DFT results

CH3Br in Cmc21 / PBEsol+D3(BJ) / volume 11.6 Å³ per atom
barium calcium tin oxide (BaCaSn$_2$O$_6$) in Amm2, no. 38 / rigid-ion Morse (force field) (remark: without LO-TO splitting) / highest zone-center phonon 786 cm⁻¹
C$_{14}$H$_4$I$_6$N$_4$ in P$\bar{1}$, no. 2 / rVV10 / lowest optical phonon at the zone centre (negative if imaginary) 23.33 cm⁻¹
Sb$_4$S$_3$Se$_2$Te in P3m1, no. 156, -0.75% strain applied along the [1$\bar{1}$00] axis / r2SCAN+D3(BJ) / theoretical smallest direct gap 0.562 eV
strontium calcium oxide (Sr$_3$CaO$_4$) in Cmmm, no. 65 / mTASK (remark: doubtful) / electron effective mass 0.55 electron masses
MnGe in P6/mmm / PBEsol+SOC / magnetic moment 0.97 μB per atom; vs lab value: MnGe (B20, P213): saturation moment per atom = 0.95 μB (in a saturating field, 5 K, approximate; field-induced technical saturation above about 13 T, helimagnet, magnetization curves)
MnFe2PtPd2 in P4mm / HSE06 / density of states within about 0.4 eV of the Fermi level 0.377 states/eV per atom / largest spin moment on one atom 4.308 μB
C$_6$H$_9$TlF$_3$NO in P2$_1$/c, no. 14 / r2SCAN+D3(BJ) (remark: doubtful) / electron effective mass 7.81 electron masses
copper molybdenum selenide (Cu$_2$MoSe$_4$) in Fmm2, no. 42 / r2SCAN+rVV10 / volume 23.3 Å³ per atom
niobium tin carbide (Nb$_3$SnC) in Cmcm, no. 63 / LDA / density of states within about 0.2 eV of the Fermi level 0.634 states/eV per atom
AlSiO$_3$ in P$\bar{3}$1m, no. 162, +2% strain along the [1$\bar{1}$00] axis, no transverse cell relaxation / SCAN (remark: doubtful) / electron effective mass 1.17 electron masses
potassium barium iridium oxide (K$_2$BaIrO$_4$) in I$\bar{4}$m2, no. 119, +2% (001) biaxial strain / PBEsol / largest spin moment on one atom 1.114 μB / mean in-plane stress, positive in tension 3.369 GPa
scandium yttrium aluminum nitride (Sc$_2$YAlN$_4$) in P4mm, no. 99 / r²SCAN / volume 11.8 Å³ per atom
InK$_4$BrCl$_4$ in Cm, no. 8, -1.2% (001) biaxial strain / AM05 / hole mass (harmonic mean over directions) 0.893 m_e
Sc3Hf2NbIr6 in Cmmm / HSE06 / volume 16.7 Å³ per atom
VFe2Pd6 in Fmmm, -3% uniaxial strain along [001] / r²SCAN (remark: doubtful) / volume 14.2 Å³ per atom